{"formula": "InGaZnO4 in the amorphous phase", "case": "In atom (bonded to 6 O; 3.56 Å from the defect) at interstitial H (charge -1; as a hydroxyl; nearest metals Ga at 2.4 Å, Zn at 2.7 Å, In at 2.7 Å, Ga at 2.9 Å and Ga at 3.0 Å)", "xc": "LAK on r2SCAN geometries", "remark": "such values missed their lab check, which had only other elements; a learned potential made the glass; metals trap two of the electrons, and in HSE06 such forms are almost never as stable as charge +1; includes a lasting rearrangement of the glass", "C_Q(¹¹⁵In) [MHz]": 262}
{"formula": "α-Si3N4", "sg": "P31c", "case": "P on N's site, on the 6c site with 3 Si neighbours at a mean 1.73 Å", "xc": "G₀W₀@r2SCAN + r2SCAN relaxation energies", "remark": "the host's gap may be too narrow; not converged with the cell's size; not checked against measurements", "(2+/+) CTL above the VBM [eV]": 0.81, "(+/0) CTL above the VBM [eV]": 1.20, "(0/2−) CTL above the VBM [eV]": 5.44}